Simulation summary

crystal	space group	system	measured	theory	remark	result
In2GaPSb2	P3m1	-	-	PET-OMat-S (machine-learned potential)	-	shear modulus (Hill average) 22.85 GPa; Young's modulus (Hill average) 58.39 GPa; elastic constant C11 78.24 GPa; elastic constant C12 28.41 GPa; elastic constant C13 23.12 GPa; elastic constant C33 88.28 GPa
PtPdNi2Ge4	Pm	-	-	MACE-MPA-0 (machine-learned potential)	-	shear modulus (Hill average) 45.56 GPa; Young's modulus (Hill average) 121.8 GPa; Poisson's ratio (Hill average) 0.336; longitudinal speed of sound in a polycrystal 4.381 km/s; transverse speed of sound in a polycrystal 2.175 km/s; elastic Debye temperature 292.8 K
intermetallic FeCo<sub>3</sub>Ni	R3m	-	-	MEAM (force field)	-	shear modulus (Hill average) 80.61 GPa; Young's modulus (Hill average) 212.9 GPa; elastic constant C11 319.6 GPa; elastic constant C12 142.9 GPa; elastic constant C13 129.7 GPa; elastic constant C33 339.1 GPa
SiGe	P6<sub>3</sub>/mmc	-	-	MACE-MPA-0 (machine-learned potential)	-	shear modulus (Hill average) 21.51 GPa; Young's modulus (Hill average) 59.01 GPa; energy relative to the P-3m1 structure 329.3 meV/atom; Poisson's ratio (Hill average) 0.372; longitudinal speed of sound in a polycrystal 4.810 km/s; transverse speed of sound in a polycrystal 2.174 km/s
rock-salt AlN	-	same cell size and shape as TiN	unstrained AlN (P63mc): shear modulus 137 GPa (ceramic, 298 K, hot-pressed), Young's modulus 308 GPa (ceramic, 298 K, dense)	PBE	-	shear modulus (Hill average) 130.0 GPa; Young's modulus (Hill average) 300.5 GPa; elastic constant C11 206.9 GPa; elastic constant C12 114.9 GPa; elastic constant C44 252.2 GPa
K2TaVO6	P4/mmm	-	-	PBE	-	shear modulus (Hill average) 120.2 GPa; Young's modulus (Hill average) 294.2 GPa; elastic constant C11 372.2 GPa; elastic constant C12 78.90 GPa; elastic constant C13 80.63 GPa; elastic constant C33 372.8 GPa
EuZrC<sub>4</sub> (europium zirconium carbide)	C2/m	-	-	SevenNet-0 (machine-learned potential)	doubtful: it relaxed to a cell whose proportions differ from the given one's by over 8%	shear modulus (Hill average) 37.24 GPa; Young's modulus (Hill average) 99.81 GPa; Poisson's ratio (Hill average) 0.340; longitudinal speed of sound in a polycrystal 5.115 km/s; transverse speed of sound in a polycrystal 2.518 km/s; elastic Debye temperature 351.6 K
MgSr<sub>2</sub>B<sub>2</sub>Se<sub>6</sub>	C2/m	-	-	SevenNet-l3i5 (machine-learned potential)	-	shear modulus (Hill average) 11.05 GPa; Young's modulus (Hill average) 29.58 GPa; Poisson's ratio (Hill average) 0.339; longitudinal speed of sound in a polycrystal 3.313 km/s; transverse speed of sound in a polycrystal 1.636 km/s; elastic Debye temperature 186.0 K
ferroelectric LiTaO3	R3c	-	shear modulus 92.02 GPa (trigonal, 298 K, Hill average of measured adiabatic single-crystal elastic constants), Young's modulus 200 GPa (approximate value), C11 237.8 GPa (trigonal, single crystal, 293 K, ultrasonic), C12 47 GPa (single crystal, 298 K), C13 80 GPa (trigonal, single crystal, constant electric field), C33 275 GPa (single crystal, 298 K)	PET-MAD-S 1.6 (machine-learned potential)	-	shear modulus (Hill average) 89.02 GPa; Young's modulus (Hill average) 216.4 GPa; elastic constant C11 231.4 GPa; elastic constant C12 49.11 GPa; elastic constant C13 80.67 GPa; elastic constant C33 267.3 GPa
AsNbO<sub>4</sub>	Cmmm	-	-	SevenNet-0 (machine-learned potential)	-	shear modulus (Hill average) 63.97 GPa; Young's modulus (Hill average) 164.8 GPa
Cu2CdSiSe4	I-4	-	-	PET-OMAD-S (machine-learned potential)	-	shear modulus (Hill average) 24.13 GPa; Young's modulus (Hill average) 64.64 GPa; elastic constant C11 87.38 GPa; elastic constant C12 55.13 GPa; elastic constant C13 57.94 GPa; elastic constant C33 86.64 GPa
Zr<sub>2</sub>NO	R-3m	-	-	SevenNet-l3i5 (machine-learned potential)	-	shear modulus (Hill average) 79.80 GPa; Young's modulus (Hill average) 214.2 GPa; elastic constant C11 340.4 GPa; elastic constant C12 163.4 GPa; elastic constant C13 179.9 GPa; elastic constant C33 308.9 GPa
2H-WSe<sub>2</sub>	-	-	WSe2 (P63/mmc): Young's modulus 258.6 GPa (monolayer)	rVV10	-	shear modulus (Hill average) 33.43 GPa; Young's modulus (Hill average) 82.40 GPa; elastic constant C11 173.9 GPa; elastic constant C12 37.65 GPa; elastic constant C13 14.28 GPa
Sr<sub>2</sub>FeCuO<sub>6</sub> (strontium iron copper oxide)	Fm-3m	-	-	PET-OMat-S (machine-learned potential)	-	shear modulus (Hill average) 66.26 GPa; Young's modulus (Hill average) 167.9 GPa; elastic constant C11 205.4 GPa; elastic constant C12 77.66 GPa; elastic constant C44 67.91 GPa; Poisson's ratio (Hill average) 0.267
Al<sub>2</sub>ZrO<sub>5</sub> (aluminum zirconium oxide)	Cmcm	-	-	rigid-ion Morse (force field)	-	shear modulus (Hill average) 76.11 GPa; Young's modulus (Hill average) 202.7 GPa; Poisson's ratio (Hill average) 0.331; longitudinal speed of sound in a polycrystal 8.509 km/s; transverse speed of sound in a polycrystal 4.273 km/s; elastic Debye temperature 637.5 K
Sn<sub>3</sub>Ge<sub>4</sub>Si<sub>3</sub>	Cm	-	-	GFN1-xTB (tight binding)	-	shear modulus (Hill average) 27.95 GPa; Young's modulus (Hill average) 73.76 GPa; Poisson's ratio (Hill average) 0.320; Vickers hardness (empirical estimate) 4.220 GPa; longitudinal speed of sound in a polycrystal 4.737 km/s; transverse speed of sound in a polycrystal 2.440 km/s
intermetallic Cu<sub>2</sub>CoPtAl<sub>4</sub>	Cmmm	-	-	MACE-MPA-0 (machine-learned potential)	doubtful: it relaxed to a cell whose proportions differ from the given one's by over 8%	shear modulus (Hill average) 47.82 GPa; Young's modulus (Hill average) 130.2 GPa; Poisson's ratio (Hill average) 0.361; longitudinal speed of sound in a polycrystal 5.314 km/s; transverse speed of sound in a polycrystal 2.480 km/s; elastic Debye temperature 353.0 K
MoSi2-type PdZr<sub>2</sub>	-	-	-	PET-OMat-S (machine-learned potential)	-	shear modulus (Hill average) 41.46 GPa; Young's modulus (Hill average) 111.2 GPa; elastic constant C11 179.1 GPa; elastic constant C12 92.48 GPa; elastic constant C13 97.64 GPa; elastic constant C33 131.5 GPa
Zr<sub>3</sub>Sn<sub>3</sub>N<sub>8</sub> (zirconium tin nitride)	R3	-	-	PET-OMat-S (machine-learned potential)	-	shear modulus (Hill average) 32.55 GPa; Young's modulus (Hill average) 89.42 GPa; elastic constant C11 173.3 GPa; elastic constant C12 91.62 GPa; elastic constant C13 85.65 GPa; elastic constant C33 188.9 GPa
In<sub>3</sub>Sc<sub>2</sub>AlN<sub>6</sub> (indium scandium aluminum nitride)	P31m	-	-	PET-OMat-S (machine-learned potential)	-	shear modulus (Hill average) 57.18 GPa; Young's modulus (Hill average) 150.5 GPa; elastic constant C11 222.8 GPa; elastic constant C12 110.6 GPa; elastic constant C13 90.01 GPa; elastic constant C33 204.9 GPa
InGaAlSb3	P3m1	-	-	PET-MAD-S 1.6+D3(BJ) (machine-learned potential)	-	shear modulus (Hill average) 23.84 GPa; Young's modulus (Hill average) 61.42 GPa; elastic constant C11 83.97 GPa; elastic constant C12 31.72 GPa; elastic constant C13 27.35 GPa; elastic constant C33 94.50 GPa
MoAl3	I4/mmm	-	-	EAM (force field)	doubtful: it relaxed to a cell whose proportions differ from the given one's by over 8%	shear modulus (Hill average) 20.03 GPa; Young's modulus (Hill average) 53.50 GPa; elastic constant C11 75.53 GPa; elastic constant C12 47.48 GPa; elastic constant C13 44.50 GPa; elastic constant C33 66.28 GPa
PtNiGe	Amm2	-	-	MACE-MPA-0 (machine-learned potential)	-	shear modulus (Hill average) 29.44 GPa; Young's modulus (Hill average) 83.44 GPa; Poisson's ratio (Hill average) 0.417; longitudinal speed of sound in a polycrystal 4.019 km/s; transverse speed of sound in a polycrystal 1.516 km/s; elastic Debye temperature 212.0 K
NbSi (niobium silicide)	Cmmm	-	-	PET-OMAD-S (machine-learned potential)	-	shear modulus (Hill average) 66.48 GPa; Young's modulus (Hill average) 176.5 GPa; Poisson's ratio (Hill average) 0.328; longitudinal speed of sound in a polycrystal 6.315 km/s; transverse speed of sound in a polycrystal 3.198 km/s; elastic Debye temperature 428.5 K